DFT results

free-standing (100) slab of antipolar orthorhombic (Pbca) Hf0.5Zr0.5O2 with 6 cation layers, indexed with a = 10.0 Å, b = 5.2 Å, c = 5.1 Å, alternating Hf/Zr layers, coverage of 1 NH3 per 27 Å² surface cell on each side by LDA on r2SCAN+rVV10 geometries (remark: not checked against measurements) => γ_surf (mean of both faces, relative to the crystal and free NH3 at 0 K) 0.92 J/m², energy with respect to the bulk monoclinic (P21/c) phase and isolated NH3 at 0 K 281.6 meV per cation, bulk energy of the parent phase with respect to monoclinic P21/c bulk 26.8 meV per cation
a free-standing (010) film of 6 cation layers cut from antipolar orthorhombic (Pbca) HfO2, indexed on a 10.0 × 5.2 × 5.0 Å cell, at +3% biaxial strain, bare by r2SCAN+rVV10 (remark: not checked against measurements; it may have no barrier to the lower form; only metastable) => γ_surf (mean of both faces, relative to the equally strained crystal) 1.87 J/m², ΔE vs. unstrained bulk m-phase (P21/c) 623.6 meV per cation, excess energy over the most stable geometry identified for the same slab 55 meV per cation, size of the vacuum-level shift from one face to the other 0.00 eV